Simulation summary

HSEsol gives a Bi3Sr2(001) slab [Pnna, #52] (9.9-Å-thick slab) an electronic density of states near the Fermi level (within about 0.2 eV) of 0.378 states/eV per atom.